Calculated properties

Q: What does LDA give for PbBi2S4 in R-3m (remark: without LO-TO splitting)?
A: The highest-frequency Γ mode without LO–TO splitting is 261 1/cm.

Task: estimate the GGA-PBEsol result for orthorhombic Cd₂BeO₃ in Imm2, #44.
Answer: lowest ω_opt(Γ) (< 0 if imaginary) 64.52 1/cm